{"compound": "hafnium disilicide (HfSi2)", "system": "slab model of the (110) surface, thickness ~11 Å, Zr replacing the outermost Hf atoms", "method": "GGA-PBEsol", "work function [eV]": 2.90}